Calculated properties

DFT (r2SCAN) run on CuLi2NaS2 (#72) finished: principal component of the electric field gradient at the sodium site = -0.108 ×10²¹ V/m², EFG asymmetry parameter η at the Na site = 0.16, modulus of the sodium nuclear quadrupole coupling e²Qq/h = 0.273 MHz, highest pure quadrupole resonance frequency of sodium = 0.137 MHz, principal component of the electric field gradient at the lithium site = -0.112 ×10²¹ V/m², EFG asymmetry parameter η at the Li site = 0.04